Al2In3P5 in C2/m, cadmium at the aluminum position, 1 of 6 replaced | DFT (PBEsol) | substitutional energy 1.0 eV
(11-20) Si3C surface in P-6m2, 8.5 Å thick film | PET-OMat-S (machine-learned potential) | surface energy 0.4 J m-2
Ni2Rh3InCo10 in Pm | HSE06 hybrid DFT | calculated bandgap 0.0 eV
Mg3SrBa4Si4 in Pm | r2SCAN meta-GGA | formation energy per atom -0.4 eV per atom
V2SrO6 in C2/m | HSE06 hybrid DFT | calculated lowest direct bandgap 4.153 eV
Y3Pd2Zn in P4/mmm, Li substituting for Pd, 1 in 8 | DFT (PBEsol) | substitutional energy 1.7 eV
PtRh3Sr2 in R-3m, neutral antisite rhodium on the platinum sublattice, 24-atom supercell | r2SCAN+D3(BJ)-ATM | mean density of states in a window of roughly ±0.4 eV centred on EF 0.896 states/eV per atom
SrRhGa in P4/nmm, (101) surface, 11.2 Å film | MVS | mean density of states in a window of roughly ±0.2 eV centred on EF 0.720 states/eV per atom
Cr17SiAl9 in I4mm | DFT-LDA | mean density of states in a window of roughly ±0.4 eV centred on EF 0.778 states/eV per atom
Cu2Au3 in C2/m | DFT (PBEsol) | V/N 15 Å^3/atom
(10-10) TiCr2Ag2Se6 surface in P-31m, 5.4 Å thick film | DFT (PBEsol) | E_vac − EF 5.0 eV
IrSc2O6 in P42/mnm, neutral oxygen vacancy (site 1 of 2), 36-atom supercell | DFT (PBEsol) | mean density of states in a window of roughly ±0.4 eV centred on EF 0.626 states/eV per atom
In2Ag5Au in Pbam, neutral gold vacancy, 32-atom supercell | r2SCAN meta-GGA | mean density of states in a window of roughly ±0.4 eV centred on EF 0.290 states/eV per atom
NiAgZn4, (100) film, about 13 Å thick ({001} on the underlying tetragonal axes) | HSE06 hybrid DFT | calculated bandgap 0.0 eV
beta-As2Te3 in R-3m, phosphorus at the tellurium position (6-fold site), 1 of 21 replaced | r2SCAN+D3(BJ) | cell parameter a 4.012 Å | cell length c 29.89 Å | average distance from the dopant site to its 6 nearest neighbors 2.819 Å | relative variation of the volume per atom -1.218 %
Zr2Mg in C2/m | r2SCAN meta-GGA | calculated bandgap 0.0 eV
Ge3Se2Te in P3m1, sulfur at the selenium position (site 2 of 2), 1 of 8 replaced | HSE06 hybrid DFT (remark: doubtful: it includes the strain energy of another functional's geometry) | substitutional energy 0.1 eV
bixbyite In2O3 in Ia-3 | DD-RSH-CAM | calculated width of the largest electronic gap close to EF 3.708 eV | calculated HOMO-LUMO gap 3.708 eV [measured: band gap = 2.8 eV (cubic)]
Cs2K2CdP2 in R-3m, (11-20) surface, 8.6 Å film | HSE06 hybrid DFT | calculated lowest direct bandgap 0.867 eV
Sn6SiO8 in I-4m2, bismuth at the tin position, 1 of 12 replaced | DD-r2SCANH (remark: doubtful: a hybrid seldom loses a moment, so this one has probably kept a false state from its start) | calculated width of the largest electronic gap close to EF 1.151 eV | calculated HOMO-LUMO gap 0.000 eV | net spin magnetic moment per cell 0.000 μ_B | maximum spin magnetic moment on a single atom 0.000 μ_B
YAgW2O8 in C2/m, neutral O vacancy (site 3 of 5), 24-atom cell, from the pure elements | HSE06 hybrid DFT (remark: doubtful: it includes the strain energy of another functional's geometry) | defect formation energy 5.0 eV
GaInCu2Pd2Hf2 in P-4m2, neutral antisite hafnium on the copper sublattice, 32-atom supercell | r2SCAN+SOC | mean density of states in a window of roughly ±0.4 eV centred on EF 0.378 states/eV per atom
Na2TaNbO6 in R3 | RPA@r2SCAN | ΔH_mix relative to NaTaO3 (R3c) and NaNbO3 (R3c) 2.869 meV per atom
In2Sc3Y3N8 in P2/m, neutral indium vacancy (site 2 of 2), 32-atom supercell, referenced to the pure elements | r2SCAN+rVV10 | defect formation energy 6.3 eV
NiMoB2 in Pnma | DFT-LDA | mean density of states in a window of roughly ±0.4 eV centred on EF 0.286 states/eV per atom
(100) CoRuSc4 surface in I422, 6.3 Å thick film | r2SCAN meta-GGA | mean density of states in a window of roughly ±0.2 eV centred on EF 0.910 states/eV per atom
Ni4ZrHf2Sb4 in I-42m, neutral antisite antimony on the hafnium sublattice, 33-atom supercell, referenced to the pure elements | DFT (PBEsol) | defect formation energy 3.0 eV
Nb2PdS4 in P-1 | PET-OMat-S (machine-learned potential) | V/N 18 Å^3/atom
Cd2SnBr6 in C2/m, Hg substituting for Cd, 1 in 8 | r2SCAN+rVV10 (remark: doubtful: it includes the strain energy of another functional's geometry) | substitutional energy 1.6 eV
Ni9Pt3Fe4 in Cmmm, neutral platinum vacancy (site 1 of 2), 32-atom supercell | DFT (PBEsol) | mean density of states in a window of roughly ±0.4 eV centred on EF 0.891 states/eV per atom | spin polarization near EF -53.94 % | net spin magnetic moment per cell 37.55 μ_B | maximum spin magnetic moment on a single atom 3.039 μ_B
Ga5NPAs3 in Cm | PET-OMat-S+D3(BJ) (machine-learned potential) | minimum optical phonon frequency ω_min at the Γ point (imaginary modes negative) 66.09 1/cm
Cu2HgIn2S5 in Cm, (010) surface, 3.9 Å film | HISS | E_vac − E_VBM 6.0 eV